First-principles data

According to r2SCAN+rVV10, Mg$_{3}$Bi$_{4}$Sb$_{2}$ (P$\bar{1}$) has a formation enthalpy of -0.09 eV/atom.